First-principles data

SrSn5Te6 (C2/m) / rev-vdW-DF2 / computed electronic band gap 0.4 eV
BaNiF6 (R-3m), +2% uniaxial strain along [1-100], other dimensions held / vdW-DF3-opt2 / computed electronic band gap 1.3 eV